We ran r2SCAN on CsOsF6 (cesium osmium fluoride) (R-3m, no. 166) (on the lattice of FrOsF6) and found that its lowest zone-center optical phonon frequency (negative if imaginary) is -25.23 1/cm.
We ran LDA on monteponite (CdO) (-2.4% uniaxial strain along [001], other dimensions held) and found that its lowest zone-center optical phonon frequency (negative if imaginary) is 284.8 1/cm.
We ran PET-OMat-S (machine-learned potential) on Al2P (aluminum phosphide) (P-3m1, no. 164) and found that its lowest zone-center optical phonon frequency (negative if imaginary) is 100.2 1/cm.
We ran optB86b-vdW on HfRuCoAl intermetallic (F-43m, no. 216) and found that its lowest zone-center optical phonon frequency (negative if imaginary) is 194.8 1/cm.